At the rev-vdW-DF2 level, a 4-layer stack of WSe2 in AbA BcB CbC BaB stacking (sites lettered from the bottom, anions in capitals) (remark: not checked against measurements) shows a lattice constant set equal to that of the freestanding monolayer of 3.299 angstrom, an interlayer binding energy Eb per interface of 22.65 meV/Å², a potential step ΔV (upper minus lower vacuum) of -106.7 mV and an out-of-plane dipole moment per unit area P_2D (positive upward) of -0.945 pC/m.
According to rev-vdW-DF2, a bilayer of α-In2Se3-type Ga2Se3 (fourfold side up) on α-In2Se3-type Ga2Se3 (fourfold side down) sliding from AbBcA BaCcB to AbBcA CbAaC stacking (site order: bottom to top, uppercase = anion) (remark: not checked against measurements) has a lattice constant set equal to that of the freestanding monolayer of 3.808 angstrom, a change in the electrostatic potential offset (upper vacuum plateau minus lower) of -108.5 mV, a switchable 2D polarisation (half the magnitude of the change in vertical dipole per unit area) of 0.480 pC/m, a C11 component of the monolayer's 2D stiffness tensor of 83.9 N/m and a C12 component of the monolayer's 2D stiffness tensor of 37.5 N/m.